DFT results

NiInO3 (space group P4/mbm) | r2SCAN+U | ρ_calc 7.25 g/cm^3 | formation energy with respect to competing phases 273 meV atom⁻¹ | density of states at the Fermi energy 0.13 per eV per atom